RuRhNi2Al4 [P4/mmm], Co substituting for Ru, 1 in 4; optB86b-vdW; electronic DOS in a window of about ±0.4 eV centered on the Fermi energy 0.481 states/eV per atom; DOS spin polarization near E_F -0.10 %; largest atomic spin magnetic moment 0.554 μB